First-principles data

CHGNet 0.3.0 (machine-learned potential) run on Mg2In3MnS8 in #166, under 0.5 GPa finished: volume per atom = 22 A^3/atom
SevenNet-l3i5 (machine-learned potential) run on TiRuNi3Al3 in #38, uniaxial [100] strain of +1.6% finished: ΔE vs. the undeformed cell = 1.205 meV atom⁻¹, longitudinal stress in uniaxial tension (+) or compression (−) = 1.966 GPa